Al$_{3}$AgNi$_{2}$ (#65) by HSE06 => density of states within about 0.2 eV of the Fermi energy 0.212 states/eV per atom, modulus of rigidity (Hill average) 59.06 GPa, VRH Young's modulus 156.0 GPa, VRH Poisson's ratio 0.321, longitudinal acoustic velocity (polycrystalline average) 5.909 km s⁻¹, v$_{t}$ (polycrystal) 3.034 km s⁻¹
ZrIr2In (P4/mmm) by vdW-DF3-opt1 => density of states within about 0.2 eV of the Fermi energy 0.372 states/eV per atom
RhIrScMg (#216) by r²SCAN => density of states within about 0.2 eV of the Fermi energy 0.394 states/eV per atom, avg. Fermi velocity v$_{F}$ 8.113 10⁵ m/s, modulus of rigidity (Hill average) 73.55 GPa, VRH Young's modulus 190.5 GPa, stiffness matrix element C11 242.1 GPa, stiffness matrix element C12 111.1 GPa
CuAuSn (I4/mmm) by AM05 => density of states within about 0.2 eV of the Fermi energy 0.293 states/eV per atom
Pd$_{3}$W (#139), +2% strain along the [110] axis, no transverse cell relaxation by HISS => density of states within about 0.2 eV of the Fermi energy 0.451 states/eV per atom, avg. Fermi velocity v$_{F}$ 5.798 10⁵ m/s, strain energy 7.238 meV atom⁻¹, uniaxial stress σ (positive in tension) 7.668 GPa
GaCuV$_{2}$ (#123) by GGA-PBEsol => density of states within about 0.2 eV of the Fermi energy 0.887 states/eV per atom, avg. Fermi velocity v$_{F}$ 3.135 10⁵ m/s, orientationally averaged unscreened plasma frequency 5.032 eV, Drude plasma frequency for light polarized in the basal plane 5.647 eV, c-axis unscreened plasma energy 3.492 eV, direction-averaged ρλ 7.797 10⁻¹⁶ Ω m²
Hf$_{4}$N (#221) by MVS => density of states within about 0.2 eV of the Fermi energy 0.802 states/eV per atom
Al$_{2}$PdPtZr$_{2}$ (#187) by HISS+SOC => density of states within about 0.2 eV of the Fermi energy 0.481 states/eV per atom
NiTe5 (Cmmm), at 1.5 GPa by LDA => density of states within about 0.2 eV of the Fermi energy 0.464 states/eV per atom
GaNi$_{4}$Hf (#65) by r²SCAN => density of states within about 0.2 eV of the Fermi energy 0.622 states/eV per atom, orientationally averaged unscreened plasma frequency 4.709 eV, direction-averaged ρλ 9.960 10⁻¹⁶ Ω m²
Bi2Te5 (C2/m) by SOGGA11 => density of states within about 0.2 eV of the Fermi energy 0.209 states/eV per atom
Mo2CSi (Pmn21) by r²SCAN+SOC => density of states within about 0.2 eV of the Fermi energy 0.543 states/eV per atom